First-principles data

LAK on r2SCAN geometries gives an O atom (bonded to 2 In and 2 Zn; 3.40 Å from the defect) at interstitial H (charge -1; as a hydroxyl; nearest metals Zn at 2.3 Å, Ga at 2.5 Å, In at 2.5 Å, Zn at 2.7 Å and Ga at 2.8 Å) in amorphous phase of In-Ga-Zn-O with 4:1:1 cation stoichiometry (remark: such values missed their lab check; a learned potential made the glass; it may ionize in a larger cell; metals trap two of the electrons, and in HSE06 such forms are almost never as stable as charge +1) a ¹⁷O C_Q of 1.24 MHz.

transition-state theory on r2SCAN+rVV10 predicts that the reaction O-H* + InCl3 → O-InCl2* + HCl (first ligand exchange) on OH-terminated amorphous InGaZnO4 (6.9 OH nm⁻²) (1.16 nm² cell) (remark: this method missed its lab check on barriers; a lower path may exist; one patch of a glass that a learned potential made; the products lie above the transition state) has a log10 k for the surface reaction of the adsorbed reactant (k in s⁻¹, 100 °C) of -3.4, a log10 k for the surface reaction of the adsorbed reactant (k in s⁻¹, 200 °C) of 0.2, a log10 k for the surface reaction of the adsorbed reactant (k in s⁻¹, 300 °C) of 2.5 and a log10 k for the surface reaction of the adsorbed reactant (k in s⁻¹, 400 °C) of 4.2.